DFT results

substrate-free GeO2 film (tetragonal rutile, P42/mnm) with (001) orientation and 10 layers of cations, 2×2 supercell, 4 HF adsorbed on each surface per 78 Å² cell by r²SCAN on r²SCAN+rVV10 geometries (remark: not checked against measurements) -> surface energy (mean of both faces, relative to the crystal and free HF at 0 K) 0.39 J/m2, energy relative to the bulk rutile (P42/mnm) phase and free HF at 0 K 95.3 meV per cation, energy change from the bare film (per HF taken up, negative if favorable) -2.311 eV
elemental silicon-I, tellurium–oxygen complex (Te_Si–O_i), spin magnetic moments of 1 and 0 μB in charge states +1 and 0, respectively by DFT-HSE06 (remark: depends on the cell's size; such values missed their lab check) -> emission width at 0 K (electron capture at charge +1) 0.04 eV, emission width at 0 K (hole capture at charge 0) 0.05 eV
[Rh(NH3)4(H2O)2]3+ cation in aqueous media, singlet state, octahedral geometry by ωB97M-V/SMD//B3LYP-D4 with no outer waters -> intrinsic atomic orbital charge on Rh 1.24 e, mean intrinsic atomic orbital charge per ammonia ligand 0.34 e, mean intrinsic atomic orbital charge per water ligand 0.20 e, intrinsic atomic orbital charge on the most positive H 0.447 e
fluorinated monoclinic HfO2(-111) surface with 18.3 F atoms per nm², one impact of a neutral 50 eV Ne atom, normal incidence, aim point 0.1 Å from the highest-lying Hf, line–atom distances 0.54 Å (F, 1.8 Å above top) and 0.10 Å (Hf, at top), 0 K slab, at the peak of the force on the projectile by r²SCAN+rVV10 on r²SCAN geometries (remark: not checked against measurements; one trajectory, not a mean) -> potential energy (relative to the slab at rest and the projectile far away) 19.75 eV
(010) β-Ga2O3 hydroxylated to 5.8 bridging and 5.8 terminal OH/nm², N atom (in C4H13N2OSn; bonded to 2 C and Sn, and to Ga of the surface) of the adsorbed product of the step O-Sn(NMe2)3* + H2O → O-Sn(NMe2)2(OH)* + HNMe2 (earlier: Sn(NMe2)4 binds at O-H and loses NMe2 as HNMe2), θ = 0.73 nm⁻² by r²SCAN ΔSCF on r²SCAN+rVV10 geometries (remark: not checked against measurements; the product may have lower forms) -> core-level N 1s binding-energy shift (relative to N bonded to 2 C and Sn in gaseous Sn(NMe2)4) 0.42 eV, initial-state part of the N 1s shift (relative to N bonded to 2 C and Sn in gaseous Sn(NMe2)4) 1.59 eV, final-state (screening) part of the N 1s shift (relative to N bonded to 2 C and Sn in gaseous Sn(NMe2)4) -1.17 eV
HfZrO4 [Pc], La on Hf's site next to W on Hf's site, polar orthorhombic phase, Hf and Zr in alternate (001) planes, charge -1, spin 1, about C1 symmetry, nucleus: Zr with 7 O at 2.01 to 2.34 Å, 3.44 Å from the atom with the most spin by DD-PBE0 on HSE06 geometries (remark: not checked against measurements) -> quadrupole coupling eQVzz/h of ⁹¹Zr 19.5 MHz
bare monoclinic ZrO2(-111), C atom (in CF; bonded to F, and to O and Zr of the surface) of reacted CF2 (split into CF (on O and Zr) and F (on Zr)), coverage 0.75 per nm² by r²SCAN on r²SCAN+rVV10 geometries (remark: other products may be lower) -> Bader charge of C (ground state) 1.23 e
bare TiN(100) surface, C atom (in C2H6N; bonded to 3 H and N; one of 2 alike) of the adsorbed product of the step W(NtBu)2(NMe2)2 → W(NtBu)2(NMe2)* + NMe2*, θ = 0.86 nm⁻² by PBEsol ΔSCF on r²SCAN+rVV10 geometries (remark: not checked against measurements; the product may have lower forms; the hole is probably overscreened in this small cell) -> core-level C 1s binding-energy shift (relative to C bonded to 3 H and N in gaseous W(NtBu)2(NMe2)2, after adding the adsorbate-free surface's work function) -2.18 eV
Ge(100)-(2×1) with one OH and one H coadsorbed on each dimer in a non-alternating arrangement along the row, surface Ge atom (bonded to 3 Ge, and to N of the adsorbate; 1.6 Å below the adsorbate-free surface's top heavy atom) beside reacted Hf(NMe2)4 (turned into C8H26HfN4O (with H2O from the slab, on Ge and O)), θ = 0.78 nm⁻² by HSE06 ΔSCF on r²SCAN+rVV10 geometries (remark: its lab check passed, but had no case like this; a 3p hole stands in for the 3d one; other products may be lower) -> core-level Ge 3d5/2 binding energy (from the vacuum level of the adsorbate-free surface, calibrated to one measured line) 34.42 eV, core-level Ge 3d5/2 binding-energy shift (relative to the substrate's own line) 0.47 eV
glassy In2O3, In atom (neighbours O at 1.99, 2.08, 2.11, 2.23 and 2.36 Å; nearest metal In at 3.24 Å; 2.27 Å from the defect) at an O vacancy (charge +2; the missing O was bonded to 3 In; nearest metals In at 2.3 Å, In at 2.3 Å, In at 2.6 Å, In at 3.0 Å and In at 3.5 Å) by HSE06 ΔSCF on r²SCAN geometries (remark: not checked against measurements; a learned potential made the glass; includes a lasting rearrangement of the glass; without the cell's charged background, about 0.2 eV higher per unit of positive charge) -> core-level In 3d binding-energy shift (relative to its element's mean in the defect-free film) 0.18 eV
wurtzite aluminium nitride, yttrium–hydrogen complex (Y_Al–H_i), charge 0, spin 1/2, about Cs symmetry, nucleus: N with 3 Al at 1.87 Å and 1 Y at 2.22 Å, 2.28 Å from the atom with the most spin by DFT-HSE06 (remark: this charge is never the stable one) -> isotropic ¹⁴N hyperfine coupling a 5.68 MHz, axial ¹⁴N hyperfine coupling b (A∥ = a + 2b) 2.40 MHz, quadrupole coupling eQVzz/h of ¹⁴N -1.03 MHz, field-gradient asymmetry η 0.00, net spin on the atom (in its Voronoi cell) 0.041 electrons, net s spin on the atom (in its PAW sphere) 0.002 electrons
amorphous indium gallium oxide with an atomic In:Ga ratio of 2:1, O atom (bonded to 3 In and 1 Ga; 3.24 Å from the defect) at an O vacancy holding one H (charge -1; as H on metal; the missing O was bonded to 2 In and 1 Ga; nearest metals Ga at 1.8 Å, In at 2.0 Å, In at 2.4 Å, In at 3.4 Å and In at 3.5 Å) by LAK on r²SCAN geometries (remark: such values missed their lab check; a learned potential made the glass; it may ionize in a larger cell; metals trap two of the electrons, and in HSE06 such forms are almost never as stable as charge +1; includes a lasting rearrangement of the glass) -> quadrupole coupling C_Q of ¹⁷O 3.90 MHz
wurtzite zinc(II) oxide, copper–sulfur complex (Cu_Zn–S_O), charge +1, spin 1, about Cs symmetry, nucleus: Zn with 3 O at 1.94 to 1.95 Å and 1 S at 2.29 Å, 3.72 Å from the atom with the most spin, mean of 2 alike by DFT-HSE06 (remark: the isotropic part lacks core polarization) -> isotropic ⁶⁷Zn hyperfine coupling a -3.31 MHz, axial ⁶⁷Zn hyperfine coupling b (A∥ = a + 2b) -0.53 MHz
Si0.5Ge0.5(100)-p(2×2) (clean, asymmetric-dimer model), Si atom (bonded to 3 Cl and Si, and to Ge of the surface) of intact adsorbed Si2Cl6, θ = 0.82 nm⁻² by HSE06 ΔSCF on r²SCAN+rVV10 geometries (remark: not checked against measurements; one random arrangement of the alloy; at best metastable, as a reacted form is lower) -> core-level Si 2p3/2 binding-energy shift (relative to Si bonded to 3 Cl and Si in gaseous Si2Cl6) -2.50 eV
a Si dangling bond (backed by two Si and one O) near the interface of HfSiO4 on Si(001), 0.7 Å into the Si from interface 1, the upper (001) face of Si against HfSiO4, total charge 0, reaction: among the atoms of Si• + HCl, a step that breaks O-Hf and O-H and forms Si-H and Si-Cl by r²SCAN+rVV10 (remark: one path at one site in one model; a more direct path may be much lower; the start was held apart, and is no minimum; not checked against measurements) -> forward barrier 0.41 eV
clean GaN(10-10) surface, reaction N2H4(g) → N2H3* + H* (dissociative adsorption; N2H3 goes to the Ga atom and H to the N atom) at two top atoms that face each other across a trough (bare Ga and bare N), 1.32 nm² supercell by r²SCAN+rVV10 -> N-Ga distance at the transition state (a bond that the reaction forms) 2.06 Å, H-N distance at the transition state (a bond that the reaction forms) 1.37 Å, N-H distance at the transition state (a bond that the reaction breaks) 1.28 Å, lower bound on the transition state's imaginary frequency 1148 cm-1
amorphous Y2O3, one He atom, at one cell's lowest site, centred 2.46 Å from the nearest atom of the undisturbed glass, closest contact He to O 2.59 Å by r²SCAN on r²SCAN+rVV10 geometries (remark: not checked against measurements; a learned potential made the glass) -> solution energy (from the free gas, negative if bound) 0.20 eV
bare Cu(111) surface, one impact of a neutral 50 eV Ar atom, approach at 30° from perpendicular, extrapolated incoming path passing two first-layer Cu atoms at 0.53 and 1.92 Å, target temperature 0 K by r²SCAN+rVV10 on r²SCAN geometries (remark: not checked against measurements; one trajectory, not a mean) -> lasting energy change (of the relaxed slab and whatever left it, at rest, over the untouched slab and the free projectile) 1.92 eV
amorphous oxide with a metal composition of In:Ga:Zn = 3:1:2, O atom (neighbours Zn at 1.95 Å (which has 4 O), In at 2.13 Å (5 O), In at 2.16 Å (5 O), In at 2.17 Å (6 O); 2.59 Å from the defect) at an O vacancy (charge 0; the missing O was bonded to 4 In; nearest metals In at 2.0 Å, In at 2.1 Å, In at 2.2 Å, In at 2.6 Å and Ga at 3.5 Å), spectral broadening 1 eV, measured ZnO peak used as the energy calibration standard by r²SCAN with a full core hole (remark: not checked against measurements; a learned potential made the glass; includes a lasting rearrangement of the glass) -> peak cross-section of the O K-edge absorption (1st of 3 peaks) 0.82 Mb, peak cross-section of the O K-edge absorption (2nd of 3 peaks) 0.71 Mb, peak cross-section of the O K-edge absorption (3rd of 3 peaks) 0.86 Mb
Al-site Ti at the commensurate NiAl(110)/TaN(0001) heterointerface, with TaN in the WC structure type and Ta-terminated, areal solute density 1/1.51 nm⁻², commensurate 13:20 surface cells, θ = 16.1°, ε(TaN) = 1.5%, -0.6% by RPBE (remark: not checked against measurements; an idealized interface, with no sites tried inside the TaN) -> segregation energy from a substitutional site in bulk NiAl (negative if bound) (most stable site) -0.15 eV
Al(CH3CH(CH2)CH3)2I* → Al(CH3CH(CH2)CH3)2* + I* on the Al-terminated Al3Ti(110) surface by harmonic transition-state theory on r²SCAN+rVV10//rev-vdW-DF2 (remark: the same calculation in rev-vdW-DF2 missed its lab check on barriers; no saddle, as the path falls straight to the products; further bonds break past the saddle) -> log10 of the forward rate constant in s⁻¹ (200 °C) 12.6, log10 of the forward rate constant in s⁻¹ (300 °C) 12.6, log10 of the forward rate constant in s⁻¹ (400 °C) 12.5, log10 of the backward rate constant in s⁻¹ (300 °C, per site at unit coverages) 10.7
O diffusion along the coincidence interface of Ru(0001) with Ta-terminated WC-type TaN(0001), matched at 16:13 surface cells, rotated by 13.9°, TaN strained by 2.2% and 2.2% by DFT-PBEsol (remark: the same calculation in r2SCAN missed its lab check; an idealized interface) -> energy of the substitutional O above the most stable state of O there 1.82 eV, energy of the interstitial O above the most stable state of O there 0.00 eV
alpha-quartz silicon dioxide, sulfur–sodium complex (S_O–Na_i), charge 0, spin 1/2, about C1 symmetry, nucleus: O with 2 Si at 1.61 Å, 3.63 Å from the atom with the most spin by PBEsol on HSE06 geometries -> isotropic ¹⁷O hyperfine coupling a -9.86 MHz, axial ¹⁷O hyperfine coupling b (A∥ = a + 2b) -1.13 MHz, quadrupole coupling eQVzz/h of ¹⁷O -5.08 MHz, net spin on the atom (in its Voronoi cell) 0.025 electrons
zinc blende AlN with Li on 2.08% of the cation sites and Si on 4.17% of the cation sites, stress-free, one quasi-random Al45Si2LiN48 cell by r²SCAN+rVV10 -> mean Bader charge of Al 2.49 e, mean Bader charge of Li 0.87 e, mean Bader charge of Si 3.14 e, mean Bader charge of N -2.49 e
Sr-doped tetragonal (P42/nmc) Hf0.75Zr0.25O2 with Sr on 3.12% of cation sites and compensating vacancies on 1.56% of O sites, fully relaxed Hf23Zr8SrO63 supercell, one special quasi-random structure by DFT (LDA) (remark: the same calculation in r2SCAN+rVV10 missed its lab check; the tetragonal cell is distorted, and is tetragonal only on average) -> energy relative to the polar Pca21 phase 21.9 meV per formula unit
In vacancy close to the interface between Al2O3 and the cation-terminated (001) surface of In0.5Ga0.5As, 6.4 Å into the In0.5Ga0.5As from interface 2, the lower cation-terminated (001) face of In0.5Ga0.5As against Al2O3, at a site bonded to 4 As by DFT-HSE06 (remark: one site in one model; the defect moves or rebonds away from this site) -> net spin moment (charge state 0) 1 μB, shortest distance across the vacancy, As-As (charge state 0) 2.47 Å, largest Hirshfeld spin of one atom, on Ga (charge state 0) 0.20 μB
alpha-aluminium oxide [R-3c], silver-for-aluminum substitution (Ag_Al), charge -1, spin 1/2, about C1 symmetry, nucleus: O with 3 Al at 1.79 to 1.92 Å and 1 Ag at 2.31 Å, 2.31 Å from the atom with the most spin by r²SCAN on HSE06 geometries -> quadrupole coupling eQVzz/h of ¹⁷O 2.70 MHz, net spin on the atom (in its Voronoi cell) 0.020 electrons
bare GaAs(110) surface, N atom (bonded to 2 C and Ti; one of 2 alike) of intact adsorbed Ti(NMe2)4, θ = 0.74 nm⁻² by r²SCAN ΔSCF on r²SCAN+rVV10 geometries (remark: its lab check passed, but had no case like this) -> core-level N 1s binding energy (from the vacuum level of the adsorbate-free surface, calibrated to one measured line) 403.30 eV
amorphous In-Zn oxide (In:Zn = 1:2), In atom (bonded to 6 O at 2.08 to 2.59 Å), defect-free, quenched sample 4 by LAK on r²SCAN geometries (remark: such values missed their lab check, which had only other elements; a learned potential made the glass) -> quadrupole coupling C_Q of ¹¹⁵In -292 MHz
MgO [Fm-3m], F on O's site next to a vacancy of Mg, charge 0, spin 1/2, about C4v symmetry by DFT-HSE06 (remark: HSE06, which gave the structure, may spread the hole too far) -> net spin on all the F atoms 0.00 electrons, net spin on all the Mg atoms -0.02 electrons, net spin on all the O atoms 1.02 electrons
AlH2(N(CH3)3)* → AlH(N(CH3)3)* + H* on Al-terminated NiAl(100) by harmonic transition-state theory on r²SCAN+rVV10//rev-vdW-DF2 (remark: the same calculation in rev-vdW-DF2 missed its lab check on barriers) -> log10 of the forward rate constant in s⁻¹ (200 °C) 9.4, log10 of the forward rate constant in s⁻¹ (300 °C) 10.1, log10 of the forward rate constant in s⁻¹ (400 °C) 10.6, log10 of the backward rate constant in s⁻¹ (300 °C, per site at unit coverages) 8.0
cation-substituted wurtzite AlN with 25 Mg and 25 Hf atoms per 100 cation sites and the dopants filling neighboring c-plane layers one at a time, Al24Mg12Hf12N48 supercell, zero stress by DFT-PBEsol -> longitudinal sound speed along c at open circuit 6.79 km/s